[r2SCAN+U+rVV10] CaCo2Mn4O12 (P1, #1): shear elastic modulus = 55.9 GPa, elastic modulus = 140 GPa, Poisson ratio = 0.25, ρ = 4.60 g/cm^3, inverse volume compressibility = 69.8 GPa, universal anisotropy = 6.0